First-principles data

Compound & Symmetry & Method & Theoretical bandgap [eV] & measured \\
\hline
ZnGa₂AlGeN₅ & P1 & DFT-HSE06 & 2.95 & - \\
TiB4O2N4 & P-1 & DFT-HSE06 & 1.76 & - \\
Cd14SnSe16 & Cm & DFT-HSE06 & 1.28 & - \\
V₃(PO₄)₂ & P4₃32 & r2SCAN+U & 2.80 & - \\
GdLuSiO₅ & P2₁/c & DFT-r2SCAN & 4.75 & - \\
La₂Zn₂O₅ & Pnma & DFT-HSE06 & 3.40 & - \\
Zn₂SeS & Pna2₁ & DFT-HSE06 & 2.92 & - \\
Li₄SrO & P4/nmm & DFT-r2SCAN & 0.00 & - \\
Li₁₁Ti₅O₁₆ & P1̄ & DFT-HSE06 & 2.06 & - \\
Ca₂MgMn₂(CN₂)₅ & C2/m & r2SCANh & 3.84 & - \\
Li2Mg(CO3)2·2H2O & P21/c & r2SCAN+rVV10 & 5.93 & - \\
Mn₃Si₅ & P4̄n2 & DFT-r2SCAN & 0.00 & - \\
Sr₂Ca₅Zn₂As₂Se₆ & P3̄m1 & G0W0 with spin-orbit coupling & 1.70 & - \\
SrGaPO & R3m & DFT-HSE06 & 2.62 & - \\
Sr₂Cu₃TaO₆ & P6₃/mcm & DFT-r2SCAN & 2.07 & - \\
Sr₂As₇I & P2₁3 & DFT-HSE06 & 2.19 & - \\
NiRhCu₂ZnAl₃ & R3m & HSEsol & 0.00 & - \\
Ba₁₆CuAl₆TaSb₈S₄₀ & Cm & HSEsol & 1.73 & - \\
Ru₄PoTe₇ & R3 & DFT-HSE06 & 0.64 & - \\
Sr2Ir3Ge3 & P63/mcm & r2SCAN+rVV10 & 0.00 & - \\
Li₄TlBiO₆ & C2 & DFT-r2SCAN & 1.47 & - \\
CsNa2BO3 & Pmmn & GW (G0W0@r2SCAN) & 4.91 & - \\
Al2Te3 & Cc & DFT-HSE06 & 2.19 & Al2Te3 (phase not stated): band gap = 2.5 eV \\
Cs₂AgYCl₆ & Fm3̄m & DD-RSH-CAM with spin-orbit coupling & 7.56 & - \\
B₂AsP & P4̄m2 & DFT-HSE06 & 1.61 & - \\
Mg₈Zn₃GaSe₁₂ & Cm & HSEsol & 1.01 & - \\
RbYTe₂ & R3̄m & DFT-HSE06 & 2.01 & - \\
KSbF₅ & P1 & DD-RSH-CAM with spin-orbit coupling & 8.00 & - \\
FrRbS & P6̄2m & DFT-HSE06 & 2.51 & - \\
La₃Zn₃As₃N₂ & Pmmn & r2SCAN+rVV10 & 0.28 & - \\
SrCaSi & Pnma & DFT-HSE06 & 0.85 & - \\
CsBa₃(CN₂)(N₃)F₄ & Cmme & r2SCAN+rVV10 & 3.12 & - \\